{"formula": "low-density a-InGaZnO₄ (ρ = 4.75 g/cm³)", "case": "O atom (bonded to 2 In and 1 Zn at 1.93 to 2.18 Å), defect-free, melt-quenched sample 3", "xc": "DFT (r2SCAN)", "remark": "such values missed their lab check; a learned potential made the glass; the sign means little, as η is near 1", "quadrupole coupling C_Q of ¹⁷O [MHz]": -4.19, "field-gradient asymmetry η": 0.99}